amorphous mixed oxide of indium, gallium and zinc in the atomic proportions 4:2:3, O atom (bonded to 2 In, 1 Ga and 1 Zn; 3.50 Å from the defect) at an O vacancy with one H 2.7 Å away (charge -1; as H on metal; the missing O was bonded to 1 In, 1 Ga and 1 Zn; the metals nearest to the vacant site are Zn at 1.8 Å, In at 1.8 Å, In at 2.8 Å, In at 2.9 Å and Ga at 3.1 Å); HSE06 on r2SCAN geometries (remark: such values missed their lab check; a learned potential made the glass; metals trap two of the electrons, and in HSE06 such forms are almost never as stable as charge +1); quadrupole coupling C_Q of ¹⁷O: 3.38 MHz
β-Si₃N₄, Al substitutional on Si neighboring a Si-on-N antisite (AlSi–SiN), 3-fold Si-coordinated N site, mean distance 1.73 Å, total magnetic moment 0 μB for q = 0 and 1 μB for q = -1, metastable configuration for q = -1; r2SCAN meta-GGA (remark: one charge is never the lowest (negative U); the pair isn't bound at some charges; the carrier changes its orbital on the way; such barriers missed their lab check, and real ones can be far lower); Marcus capture barrier (electron capture at charge 0): 0.01 eV
wurtzite ZnO, Br diffusing interstitially, path: the lowest for long-range travel, charge -1; HSE06 hybrid DFT (remark: not checked against measurements); migration barrier: 0.84 eV
fluorine atom adsorbed on the Si/Ti termination of Ti₅Si₃(0001), fluorine in the energetically favored site, area density 2.1 nm⁻²; r2SCAN+rVV10 on rescaled rev-vdW-DF2 geometries (remark: the same calculation in rev-vdW-DF2 missed its lab check on pure metals; the slab may have a lower magnetic state; not fully relaxed); adsorption energy (F taken from gaseous HF minus ½ H2, negative if exothermic): -2.84 eV